Simulation summary

Ti-substituted Pca2₁ HfO2, 3.12% of cation sites (stress-free, one quasi-random Hf31TiO64 cell, lowest unconstrained path found for polarization reversal in 32 formula units) was studied in HSE06 on r2SCAN+rVV10 geometries, where its theoretical band gap (at the transition state) equals 4.67 eV.

An In atom (neighbours O at 2.09, 2.13, 2.21, 2.22 and 2.40 Å; H at 2.00 Å; nearest metal In at 3.35 Å; 2.0 Å from the defect) at interstitial H (charge -1; as H on metal; nearest metals In at 2.0 Å, In at 2.0 Å, In at 2.6 Å, In at 2.8 Å and In at 3.4 Å) in amorphous In2O3 was studied in LAK ΔSCF on r2SCAN geometries (remark: not checked against measurements; a learned potential made the glass; usually not the lowest form at this charge; without the cell's charged background, about 0.2 eV higher per unit of positive charge), where its In 3d core-level binding energy shift relative to the In average in the defect-free film equals -0.32 eV.

Within DFT (LDA), Te-substituted ZrO2 (monoclinic, P21/c) with a Te cation fraction of 6.25% (stress-free, one quasi-random Zr30Te2O64 cell) is found to have a ⟨ε^S⟩, static relative permittivity of 20.7, a minimum principal value of the static relative permittivity tensor at fixed strain of 17.4, a middle principal static relative permittivity at fixed strain of 22.0 and a highest principal static relative permittivity at constant strain of 22.8.

Within LAK on r2SCAN geometries, an O atom (bonded to 1 In, 1 Ga and 1 Zn; 3.47 Å from the defect) at an O vacancy holding two H (charge +2; as one H on metal and a hydroxyl; the missing O was bonded to 1 In, 1 Ga and 1 Zn; nearest metals Ga at 1.6 Å, Zn at 2.0 Å, Zn at 3.0 Å, In at 3.0 Å and In at 3.6 Å) in amorphous InGaZnO4 of low density (5.24 g/cm³) (remark: such values missed their lab check; a learned potential made the glass) is found to have a ¹⁷O C_Q of 4.87 MHz.

the reaction hfac* → CHC(CF3)O* + CF3CO* on Ru(0001) (hfac: hexafluoroacetylacetonate) was studied in optB88-vdW//rev-vdW-DF2 (remark: the same calculation in rev-vdW-DF2 missed its lab check), where its forward activation barrier from the adsorbed reactant equals 0.74 eV.

wurtzite AlN with Lu on 8.33% of the cation sites ((0001) film at +1% biaxial strain, one quasi-random Al44Lu4N48 cell, single domain) was studied in r2SCAN+rVV10 (remark: this method missed its lab check), where its effective piezoelectric coefficient d33,f of a clamped film along the film normal equals 6.30 pm/V.

Hf0.5Zr0.5O2 in the tetragonal P42/nmc structure with Mg replacing 6.25% of the cations, charge-balanced by vacancies on 3.12% of the O sites (stress-free, one quasi-random Hf15Zr15Mg2O62 cell) was studied in r2SCAN+rVV10 (remark: the tetragonal cell is distorted, and is tetragonal only on average), where its mean atomic charge of Mg from Bader analysis equals 1.77 e, its mean atomic charge of Hf from Bader analysis equals 2.73 e, its mean atomic charge of Zr from Bader analysis equals 2.70 e and its mean atomic charge of O from Bader analysis equals -1.37 e.

Within DFT-r2SCAN, wurtzite AlN with Sc on 12.5% of the cation sites (stress-free, one quasi-random Al42Sc6N48 cell, single domain) is found to have a piezoelectric coefficient d33 of 8.2 pm/V, a piezoelectric coefficient d31 of -3.2 pm/V, a piezoelectric coefficient d15 of -2.5 pm/V and a piezoelectric strain coefficient d33,f of a laterally clamped film, along c of 5.75 pm/V.

Within rev-vdW-DF2//r2SCAN+rVV10, EtOH adsorbed on amorphous SiO2 with 2.1 OSiMe3 and 2.1 OH per nm² (coverage 0.69 per nm², intact) (remark: not checked against measurements; distant slab atoms move, so it may depend on the cell's size; one small patch, and a learned potential made the glass; the surface is metastable, as it has a lower form) is found to have an adsorption energy, defined as E(adsorbate/surface) − E(surface) − E(free adsorbate) of -0.73 eV.

Ti-site Ru in anatase titanium dioxide was studied in DFT-HSE06, where its 300 K emission peak width (FWHM) for capture of a VBM hole by the 0 charge state equals 0.63 eV.

An O atom (of a hydroxyl; neighbours Zn at 1.99 Å (which has 4 O), In at 2.12 Å (6 O), In at 2.55 Å (6 O); H at 0.985 Å; 0.98 Å from the defect) at interstitial H (charge +1; as a hydroxyl; nearest metals Zn at 2.5 Å, Zn at 2.7 Å, Ga at 2.8 Å, In at 2.8 Å and In at 2.9 Å) in amorphous In-Ga-Zn oxide (In:Ga:Zn = 2:2:1) was studied in HSE06 on r2SCAN geometries (remark: such values missed their lab check; a learned potential made the glass), where its ¹⁷O C_Q equals -5.54 MHz and its asymmetry parameter η of the electric field gradient tensor equals 0.51.

Within PBE0-D3(BJ)//ωB97X-D3(BJ), gaseous SeMe(NCO) (name: (isocyanato)(methyl)selenium) (remark: not checked against measurements) is found to have an IE_v of 8.57 eV, an adiabatic ionization energy of 8.41 eV, an electron affinity E(optimized neutral) − E(optimized anion) of 1.27 eV and a negative-ion vertical detachment energy of 3.05 eV.

Within ωB97M-V//ωB97X-D3(BJ), gaseous Mo(NtBu)⁻ (quartet, anion of: (tert-butylimido)molybdenum) is found to have a sextet–quartet electronic energy gap, E(sextet) − E(quartet) of 0.36 eV.

Within HSE06-D3(BJ)//r2SCAN+rVV10, the reaction OH* → O* + H* (decomposition of an adsorbed fragment; the group's H moves to a surface N atom that is three or more bonds from its site, and its O atom bonds to a surface Ga atom that is two bonds from its site) at two bonded surface atoms (Ga-OH and N-H) on GaN (10-10) surface, otherwise clean (1.32 nm² cell) (remark: not checked against measurements) is found to have a reaction energy ΔE of 0.91 eV and a reaction energy into the product at the optimal site identified of 0.43 eV.

Ti single atom + 21.8° 5/7 tilt GB (B-B bonds) in free-standing h-BN monolayer (where it lands from above) was studied in r2SCAN+rVV10 (remark: this method missed its lab check), where its height relative to the layer mid-plane (negative below) equals 1.98 Å.

The reaction HfCp(NMe2)3 → C11H22HfN3* + H* (by C-H scission; HfCp(NMe2)3 = (cyclopentadienyl)tris(dimethylamido)hafnium) at a full inhibitor layer of acetylacetone (enol) (bound by Hacac → C5H7O2* + ½ H2; 2.7 per nm²) on clean Cu(111) surface (1.48 nm² cell, gas at 10 Pa) was studied in transition-state theory on r2SCAN+rVV10 (remark: not checked against measurements; a product has no bond to the surface, and might desorb; assumes that the H is carried off; the inhibitors move aside, over an unknown barrier; with estimated vibrations), where its log10(net TOF / s⁻¹) at 150 °C, without competing reactions equals -10.1, its log10(net TOF / s⁻¹) at 250 °C, without competing reactions equals -8.7 and its log10(net TOF / s⁻¹) at 350 °C, without competing reactions equals -7.7.

Within vdW-DF2, SiH3(NEt2) adsorbed on bare Rh(111) (coverage 1.01 per nm², reacted: split into SiC4H10N (on Rh) and 3 × H (on Rh), 3 Si-H bonds opened) (remark: the same calculation in r2SCAN+rVV10 missed its lab check) is found to have an energy change on reactive adsorption of the gas-phase molecule (negative if exothermic) of -2.48 eV.

aqueous-phase [Ge(HO2)(OH)4]− (trigonal bipyramidal, singlet, ligand bound by 1 O, protonated at O; ligand, in any protonation state: peroxide) was studied in B3LYP-D4/C-PCM with no outer waters, where its maximum harmonic vibrational wavenumber equals 3809 cm-1.

An O atom (bonded to 2 In and 2 Zn at 2.02 to 2.25 Å) in amorphous multicomponent oxide with In, Ga and Zn cations in a mole ratio of 2:1:2 (defect-free, quenched sample 2) was studied in HSE06 on r2SCAN geometries (remark: such values missed their lab check; a learned potential made the glass; the sign means little, as η is near 1), where its ¹⁷O C_Q equals -2.60 MHz.

The band of the rock of CH3 bonded to C (mixed with the C-C stretch of CH2 bonded to C and Si; wag of CH2 bonded to C and Si; the highest in wavenumber of 3 such; one mode per cell) at the reacting site after the step Si-H* + Si(nPr)Cl3 → Si-Si(nPr)Cl2* + HCl on H-terminated Si(100)-(2×1) (one H per dimer atom) (1.2 nm² cell) was studied in DFT-PBEsol (remark: not checked against measurements; the product may have lower forms), where its surface-normal component of the infrared intensity per cell equals 0.0 km/mol.

Within r2SCAN + SOC, Ba2Pd in Pnma (r2SCAN structure, axes b < a < c) is found to have a specific Sharvin conductance, (111) plane of 0.238 ×10¹⁵ S/m².

Within DFT-r2SCAN, H in an interstitial position neighboring O-site N in m-zirconia (charge +2, at a 3-fold site of O, C1 symmetry, atom: the defect's H, with 1 N as neighbours) is found to have a largest wavenumber from the one-atom partial Hessian (rest of the lattice frozen) of 3280 cm-1, a single-atom vibrational frequency along the axis of intermediate stiffness with all other atoms frozen of 1405 cm-1 and a ν̃_E (softest axis, all other atoms fixed) of 764 cm-1.

P-substituted 4H-SiC (P63mc, 2.08% of Si atoms replaced, dopant density 1.0×10²¹ cm⁻³) (periodic array of neutral dopants, site beside 4 C (quasi-cubic), at the undoped r2SCAN lattice, site symmetry 3m) was studied in DFT-r2SCAN (remark: not checked against measurements; another form is close in energy, and other methods may prefer it), where its SOC-induced change in E_F − E_CBM (undoped host, rigid-band approximation, same electron concentration) equals 0.000 eV.

Within optB86b-vdW on r2SCAN geometries, Cu in an interstitial position in molybdenum monocarbide in P-6m2 (remark: not checked against measurements) is found to have a solution energy of Cu relative to bulk Cu of 5.86 eV.